Calculated properties

| formula | symmetry | system | theory | remark | step-induced dipole moment μ per edge repeat (μ > 0 lowers the work function) [D] |
|---|---|---|---|---|---|
| W | Im-3m | [-111] step on the (211) surface, obtained from the unreconstructed stepped (734) surface with single-layer steps and 15.6 Å terraces | r2SCAN+rVV10 on rescaled PBEsol geometries | rough, as it depends on the slab's thickness; such dipoles came out smaller than the few measured ones | -0.023 |